First-principles data

Within PBEsol on HSE06 geometries, Li on Ga's site next to S on N's site in wurtzite GaN (space group P63mc) (charge 0, spin 1/2, about Cs symmetry, nucleus: Ga with 4 N at 1.92 to 1.97 Å, 1.97 Å from the atom with the most spin) (remark: the isotropic part lacks core polarization) is found to have an isotropic hyperfine parameter a(⁶⁹Ga) of -66.8 MHz and a ⁶⁹Ga anisotropic hyperfine parameter b (A∥ = a + 2b) of 2.31 MHz.
Within harmonic transition-state theory on r2SCAN+rVV10//rev-vdW-DF2, AlI<sub>3</sub>* → AlI<sub>2</sub>* + I* on Al/Ni-terminated NiAl(110) with 3.2 preadsorbed CH<sub>2</sub>CHCH<sub>2</sub> per nm² (surface cell area 0.94 nm²) (remark: the same calculation in rev-vdW-DF2 missed its lab check on clean surfaces' barriers; the surface itself rearranges; may be too fast, as any rise to the separated fragments isn't counted) is found to have a log10 of the reactive sticking probability at 300 °C, assuming no blocking by the layer of 0.0.
Tc on the Al site in corundum (Al<sub>2</sub>O<sub>3</sub>) (overall spin moment 2 μB when the defect charge is +2, 3 μB when it is +1) was studied in DD-r2SCAN (remark: such values missed their lab check), where its photoluminescence linewidth at 0 K for recombination of a conduction-band electron with the defect in charge state +2 equals 0.81 eV.
the antipolar Pbca phase of HfO<sub>2</sub> with Cr substituted on 12.5% of the cation sites and 3.12% of the O sites vacant for charge compensation (cell and ions relaxed to zero stress, single Hf<sub>28</sub>Cr<sub>4</sub>O<sub>62</sub> SQS cell) was studied in HSE06 on r2SCAN+rVV10 geometries (remark: not checked against measurements), where its offset of the highest occupied level from that of the polar Pca2_1 phase, aligned at the anions equals -0.10 eV and its conduction band edge relative to that of the polar Pca21 phase, with levels aligned at the anions equals 0.20 eV.
The band of the Si-O stretch of OH bonded to Si (mixed with the motion of the slab's own bonds; the higher in wavenumber of 2 such; one mode per cell) at the reacting site before the step O-MoCl4* + H2O → O-MoCl3(OH)* + HCl (earlier: MoCl5 binds at O-H and loses Cl as HCl) on α-cristobalite SiO<sub>2</sub>(101) surface with 4.9 single silanol groups per nm² (cell area 1.6 nm²) was studied in rev-vdW-DF2, where its average interatomic distance in the bonds that stretch equals 1.636 angstrom.
Within RPBE//r2SCAN+rVV10, the reaction Si-H* + InMe2(dmp) → Si-InMe(dmp)* + CH4 (ligand exchange on a hydrogen-ended surface; dmp = 3-dimethylaminopropyl) on H-saturated Si(100)-2×1 (two H per dimer, one on each Si) (1.18 nm² supercell) (remark: not checked against measurements) is found to have an activation energy from the adsorbed state of 1.35 eV, a saddle-point energy relative to the reactant asymptote of 1.76 eV and an E(TS) − E(adsorbed products) of 1.91 eV.
Co on the W site at the coincidence interface between tetragonal WSi<sub>2</sub>(110) and Ti-terminated TiN(111) (A = 0.71 nm² per solute, coincidence lattice of 4:9 surface meshes, azimuthal rotation 0.2°, TiN strained by 1.2% and 0.4%) was studied in PBEsol (remark: not checked against measurements; an idealized interface, with no sites tried inside the TiN), where its segregation energy at the most stable site, relative to a substitutional site in bulk WSi<sub>2</sub> (negative = favorable segregation) equals -2.09 eV.
the AlClI<sub>2</sub>* → AlI<sub>2</sub>* + Cl* step on the (101) face of Al/Cu-terminated θ-CuAl<sub>2</sub> was studied in optB88-vdW//rev-vdW-DF2 (remark: this method puts whole depositions too far uphill), where its reaction energy with each species adsorbed separately equals 0.11 eV.
An O atom (bonded to 3 Hf at 1.98 to 2.45 Å; 2.7 Å from the defect's centre; 2.6 Å into the amorphous HfO2 from the electrode's outer plane) at a Ti vacancy (in the electrode's outer plane against the amorphous HfO2) in a stack of TiN(001)/a-HfO<sub>2</sub>/a-SiO<sub>2</sub>/TiN(001) with 1.7 nm⁻² of excess O was studied in LAK ΔSCF on r2SCAN geometries (remark: atoms' shifts narrowly missed their lab check; one small model of the interface; the stack has a lower, rebuilt form; the oxide's binding energies are probably too high), where its O 1s CEBE (zero at E<sub>F</sub>, scale calibrated to one measured line) equals 530.47 eV.
Sc on the Hf site paired with the O vacancy in ordered Hf<sub>0.5</sub>Zr<sub>0.5</sub>O<sub>2</sub> (space group Pc) (polar orthorhombic phase, Hf and Zr in alternate (001) planes, charge +2, spin 1/2, on the O site with 2 Hf and 1 Zr at a mean 2.11 Å, about C1 symmetry, nucleus: Sc with 6 O at 2.05 to 2.24 Å, part of the defect, 2.24 Å from the atom with the most spin) was studied in HSE06 (remark: transition-metal guests' couplings missed their lab check), where its ⁴⁵Sc isotropic hfc constant equals -9.24 MHz and its axial anisotropic part b of the scandium-45 hyperfine tensor (A∥ = a + 2b) equals 0.95 MHz.
A Ga atom (neighbours O at 1.82, 1.86 and 1.87 Å; H at 1.55 Å; nearest metal Ga at 3.03 Å; 1.55 Å from the defect) at an O vacancy holding two H (charge 0; as two H on metals; the missing O was bonded to 2 In and 2 Ga; nearest metals Ga at 1.8 Å, In at 2.3 Å, Ga at 2.5 Å, In at 2.6 Å and Ga at 3.5 Å) in a-InGaO (In:Ga = 3:1) was studied in r2SCAN (remark: not checked against measurements; a learned potential made the glass; with the core hole its sign may differ), where its Ga 1s binding energy shift in the initial-state approximation, relative to the Ga mean in the pristine film equals -0.02 eV and its Ga 1s BE shift (initial state only, same atom, defective minus pristine) equals 0.09 eV.
Within r2SCAN, an In atom (bonded to 5 O; 2.92 Å from the defect) at interstitial H (charge -1; as H on metal; nearest metals In at 1.8 Å, In at 2.6 Å, In at 2.9 Å, In at 3.0 Å and In at 3.1 Å) in a-InGaZnO (In:Ga:Zn = 10:1:1) (remark: such values missed their lab check, which had only other elements; a learned potential made the glass; the structure isn't a minimum in HSE06; usually not the lowest form at this charge; the sign means little, as η is near 1) is found to have a C_Q (e²qQ/h) of ¹¹⁵In of 235 MHz and an electric-field-gradient (EFG) asymmetry η of 0.91.
The band of the antisymmetric Zn-O stretch of O bonded to Hf and two Zn (one mode per cell) at the reacting site before the step O-H* + O-HfCl3* → (O)2HfCl2* + HCl (earlier: HfCl4 binds at O-H and loses Cl as HCl) on amorphous InGaZnO<sub>4</sub> surface with 6.9 OH groups per nm² (cell area 1.2 nm²) was studied in rev-vdW-DF2 (remark: such values missed their lab check in r2SCAN+rVV10; one small patch, and a learned potential made the glass; less sure, as it couples to atoms that were held), where its ν̃_harm equals 439 cm⁻¹.
The reaction Cu(PF3)* + PF3(g) → Cu(PF3)2* at a top Cu atom (originally bonded to 4 Cl) on (001) surface of CuCl<sub>2</sub> (1.67 nm² surface cell) was studied in RPBE//r2SCAN+rVV10 (remark: not checked against measurements; a lower magnetic state may exist; a state may be metastable; an electron also moves, which the equation doesn't show; another spin state is close in energy; its electronic state is in doubt), where its energy of reaction for ligand uptake equals 0.09 eV.
Within RPBE at r2SCAN's lattice, N on the O site paired with the O vacancy in bixbyite Y<sub>2</sub>O<sub>3</sub> (C1 geometry, q = +1) is found to have a shortest N–Y bond length at the defect of 2.162 angstrom.
Within HSE06 ΔSCF on r2SCAN geometries, a Zn atom (neighbours O at 1.94, 1.96 and 2.10 Å; H at 1.57 Å; nearest metal Zn at 2.82 Å; 1.57 Å from the defect) at an O vacancy with one H 4.1 Å away (charge -1; as H on metal; the missing O was bonded to 1 In and 3 Zn; the metals nearest to the vacant site are In at 1.4 Å, Zn at 1.8 Å, Zn at 2.1 Å, Zn at 2.7 Å and Zn at 3.3 Å) in a-InZnO (In:Zn = 1:3) (remark: not checked against measurements; a learned potential made the glass; it may ionize in a larger cell; metals trap two of the electrons, and in HSE06 such forms are almost never as stable as charge +1; without the cell's charged background, about 0.2 eV higher per unit of positive charge) is found to have a Zn 2p BE shift vs. mean Zn BE of the defect-free film of -0.09 eV.